First-principles data

[LDA] Cu2Ni5 [C2/m, no. 12]: calculated band gap = 0.0 eV
[HSEsol] LiNbO3-type ZnTiO3 [R3c, no. 161], Re_Ti, 1/8 substitution: calculated gap between filled and empty levels = 2.347 eV, net spin moment of the cell = 3 μB
[GGA-PBEsol] ZnReF6 [R-3, no. 148], (11-20) facet, 12.9 Å thick film: surface energy = 0.7 J/m²
[r²SCAN] YScAgCu [F-43m], (110) surface, 7.2 Å film: density of states within about 0.2 eV of the Fermi level = 0.936 states/eV per atom